{"compound": "adsorbate-free α-Al2O3(1-102)", "system": "ordered monolayer of the carboxylic acid C7H6O2 (R-COOH → RCOO* + H*, R = phenyl, H* on a surface anion), 2.74 molecules/nm², 2 per cell", "method": "BEEF-vdW on rev-vdW-DF2 geometries", "remark": "this kind of calculation missed its lab check; such changes were mostly too negative", "change in work function on coating (the step in the vacuum level, with no band bending) [eV]": -1.04}
{"compound": "otherwise H-terminated Si(111)", "system": "reaction AsH2C(CH3)3(g) → AsHC(CH3)3* + H* (dissociative adsorption) at two neighbouring top atoms (bare Si and bare Si), in-plane supercell area 1.15 nm²", "method": "HSE06-D3(BJ)//r²SCAN+rVV10", "remark": "not checked against measurements", "adsorption energy before reaction (negative if bound) [eV]": -1.46, "reaction energy (from the separated reactants to the product) [eV]": -2.90}
{"compound": "cubic O3Y2", "system": "pair made of yttrium-site silicon and oxygen-site fluorine, charge +2, C1 symmetry, local vibrational mode: the 3rd highest of 4, mainly a stretch of O-Si", "method": "HSE06 at r²SCAN's lattice", "remark": "its lab check passed, but had no case like this", "harmonic wavenumber [cm-1]": 764}
{"compound": "isolated Ta adatom on free-standing 1H-phase monolayer MoS2 with one S vacancy in the top surface, strained biaxially by +2% (tensile)", "system": "landing site when arriving from above", "method": "r²SCAN+rVV10", "Bader charge of Ta [e]": 1.00, "Hirshfeld moment of Ta [μB]": 0.21, "net spin moment [μB]": 1, "shortest Ta-S distance [Å]": 2.54, "shortest Ta-Mo distance [Å]": 2.55}